Computed values

MgWRh2 (space group P4/mmm, No. 123), (110) face, 10.1 Å thick
functional: DFT (PBEsol)
electron work function: 4.47 eV

IrPTe (space group P213, No. 198), (001) face, 9.0 Å thick
functional: SG4
electron affinity: 4.58 eV